DFT results

| crystal | system | functional | remark | result |
|---|---|---|---|---|
| free-standing (110) slab of monoclinic (P21/c) Hf₀.₅Zr₀.₅O₂ with 8 cation layers | Hf and Zr in alternate planes, with 3 × (O added as a peroxide) on each face per 38 Å² cell | r2SCAN+rVV10 | not checked against measurements | mean cation Bader charge in cation layer 1 (counted from the face with the higher vacuum level) 2.62 e; mean cation Bader charge in cation layer 2 (counted from the face with the higher vacuum level) 2.64 e; mean cation Bader charge in cation layer 3 (counted from the face with the higher vacuum level) 2.66 e; mean cation Bader charge in cation layer 4 (counted from the face with the higher vacuum level) 2.66 e; mean cation Bader charge in cation layer 5 (counted from the face with the higher vacuum level) 2.66 e; mean cation Bader charge in cation layer 6 (counted from the face with the higher vacuum level) 2.66 e |
| substrate-free ZrO₂ film with a thickness of 8 cation layers, cut parallel to the (011) plane of the polar Pca21 crystal | polar axis c, bare | r2SCAN+rVV10 | not checked against measurements; it may have no barrier to the lower form; only metastable | mean cation Bader charge in cation layer 1 (counted from the polarization's positive face) 2.59 e; mean cation Bader charge in cation layer 2 (counted from the polarization's positive face) 2.67 e; mean cation Bader charge in cation layer 3 (counted from the polarization's positive face) 2.67 e; mean cation Bader charge in cation layer 4 (counted from the polarization's positive face) 2.67 e; mean cation Bader charge in cation layer 5 (counted from the polarization's positive face) 2.67 e; mean cation Bader charge in cation layer 6 (counted from the polarization's positive face) 2.68 e |
| isolated HfO₂(111) slab of 5 cation planes constructed from the rhombohedral R3 phase | indexed on a 5.1 × 5.1 × 5.1 Å cell, with 1 HF taken up on each face per 44 Å² cell, faces named by its polarization as cut | r2SCAN+rVV10 | not checked against measurements; the film left that phase as it relaxed, and what it became depends on the search | mean cation Bader charge in cation layer 1 (counted from the polarization's positive face) 2.67 e; mean cation Bader charge in cation layer 2 (counted from the polarization's positive face) 2.68 e; mean cation Bader charge in cation layer 3 (counted from the polarization's positive face) 2.68 e; mean cation Bader charge in cation layer 4 (counted from the polarization's positive face) 2.68 e; mean cation Bader charge in cation layer 5 (counted from the polarization's positive face) 2.67 e |
| a free-standing (110) film of 4 cation layers cut from rutile (P42/mnm) SnO2 | 2×1 cell, with 2 NH3 taken up on each face per 43 Å² cell | r2SCAN+rVV10 | not checked against measurements | mean cation Bader charge in cation layer 1 (counted from the surface, mean of both faces) 2.55 e; mean cation Bader charge in cation layer 2 (counted from the surface, mean of both faces) 2.60 e |
| a free-standing (110) film of 4 cation layers cut from α-PbO2-type (Pbcn) GeO2 | indexed on a 4.3 × 5.3 × 4.8 Å cell, with 2 HF taken up on each face per 33 Å² cell | r2SCAN+rVV10 | not checked against measurements | mean cation Bader charge in cation layer 1 (counted from the surface, mean of both faces) 2.60 e; mean cation Bader charge in cation layer 2 (counted from the surface, mean of both faces) 2.59 e |